DFT results

[r2SCAN+rVV10 with HSE06 band edges] orthorhombic InPO₄(011) grown on orthorhombic ZnSiN₂(010): valence band offset ΔE_v (positive if lower in ZnSiN₂) = -1.30 eV, conduction band offset ΔE_c (positive if lower in ZnSiN₂) = -1.65 eV
[r2SCAN+rVV10 with HSE06 band edges] F-43m ScPdSb(100) on Pa-3 MgSe2(100): valence band offset ΔE_v (positive if lower in MgSe₂) = 1.91 eV, conduction band offset ΔE_c (positive if lower in MgSe₂) = -0.35 eV